DFT results

Within DFT-r2SCAN, monoclinic O9 P2 Sn1 Sr2 [No. 15] (remark: without LO-TO splitting) is found to have a highest optical phonon frequency at Γ of 1136 cm^-1.
Within DFT-r2SCAN, YbCdPb [P-62m] (remark: without LO-TO splitting) is found to have a highest optical phonon frequency at Γ of 122 cm^-1.
Within r2SCAN+U, monoclinic Ni5 O8 [No. 12] (remark: without LO-TO splitting) is found to have a highest optical phonon frequency at Γ of 693 cm^-1.
Within DFT-r2SCAN, La3MnGaS7 [P63] (remark: without LO-TO splitting) is found to have a highest optical phonon frequency at Γ of 380 cm^-1.
Within DFT-r2SCAN, monoclinic Cu1 Ga1 O8 S2 [No. 12] (remark: without LO-TO splitting) is found to have a highest optical phonon frequency at Γ of 1257 cm^-1.
Within r2SCAN+rVV10, LaAs2 [P21/c] (remark: without LO-TO splitting) is found to have a highest optical phonon frequency at Γ of 231 cm^-1.
orthorhombic Ba2 Cu2 O5 [No. 33] was studied in DFT-r2SCAN (remark: without LO-TO splitting), where its highest optical phonon frequency at Γ equals 674 cm^-1.
Within DFT-r2SCAN, monoclinic La2 O6 Rh1 Sr1 [No. 14] (remark: has imaginary modes; without LO-TO splitting) is found to have a highest optical phonon frequency at Γ of 628 cm^-1.